Computed values

Calculations on trigonal cesium scandium sulfide CsScS2 in P-3m1 with OFR2 yield an average volume per atom of 25.3 Å3/atom.

With PET-OMat-S (machine-learned potential), we obtain for monoclinic gold aluminum sulfide AuAlS2 in C2/c (-1.5% biaxial strain parallel to (001)) an average volume per atom of 19.1 Å3/atom.

Calculations on Ag4SnSb in P4/mmm (+1.5% biaxial strain in the (110) plane) with LDA yield an average volume per atom of 19.1 Å3/atom.

With optB88-vdW, we obtain for Pt4S3Se2Te3 in P3m1 an average volume per atom of 23.0 Å3/atom.

With PBEsol, we obtain for SrLaPdIn in F-43m an average volume per atom of 27.2 Å3/atom.

With r2SCAN+rVV10, we obtain for Al2GeTe in I-42d an average volume per atom of 26.5 Å3/atom.

Calculations on orthorhombic intermetallic Hf3Co6AlIn2 in Immm with MACE-MPA-0 (machine-learned potential) yield an average volume per atom of 14.6 Å3/atom.

With MACE-MPA-0 (machine-learned potential), we obtain for trigonal niobium titanium nitride NbTiN in P31m an average volume per atom of 13.1 Å3/atom.

Calculations on tetragonal intermetallic MgLa3Y2 in P4/mmm (+0.75% [110] uniaxial strain) with OFR2 yield an average volume per atom of 33.1 Å3/atom.

With PET-OMAD-S (machine-learned potential), we obtain for trigonal BaSrSeSO8 in P3m1 (+0.5% biaxial strain parallel to (10-10)) an average volume per atom of 17.8 Å3/atom.

Calculations on orthorhombic magnesium scandium sulfide Mg3ScS4 in Cmmm with r2SCAN+rVV10 yield an average volume per atom of 17.6 Å3/atom.

Calculations on cubic intermetallic LiNbIrIn in F-43m with BEEF-vdW yield an average volume per atom of 16.2 Å3/atom.